Calculated properties

Q: What does M05-2X give for a neutral vacancy on the Cu sublattice in C2CuRb (No. 131) (supercell size: 32 atoms)?
A: The calculated HOMO-LUMO gap is 3.161 eV, the total magnetization of the cell is 1 μ_B and the maximum local spin moment is 0.332 μ_B.